Simulation summary

When Sb at the coincidence interface of Cu(111) with bcc Ta(110) (one solute atom per 0.78 nm², matched at 14:10 surface cells, rotated by 10.2°, Ta strained by 3.1% and -2.7%) is calculated with r2SCAN (remark: not checked against measurements; an idealized interface, with no sites tried inside the Ta; the conductor would break within itself first), the free-surface segregation energy from a substitutional site in bulk Cu (negative if bound) (solute on the Cu fracture surface) is -1.92 eV.
We ran r2SCAN on Mo at the Σ3 (112)[1-10] symmetric tilt grain boundary in fcc Cu (one solute atom per 0.63 nm²) (remark: not checked against measurements) and found that its free-surface segregation energy from a substitutional site in bulk Cu (negative if bound) (solute at its most stable site on either fracture surface) is -0.09 eV.
We ran r2SCAN on Pt at the coincidence interface of Cu(111) with Ti-terminated TiN(111) (one solute atom per 0.66 nm², matched at 4:3 surface cells, rotated by 30°, TiN strained by -2.4% and -2.4%) (remark: not checked against measurements; an idealized interface, with no sites tried inside the TiN; the conductor would break within itself first) and found that its free-surface segregation energy from a substitutional site in bulk Cu (negative if bound) (solute on the TiN fracture surface) is -0.49 eV.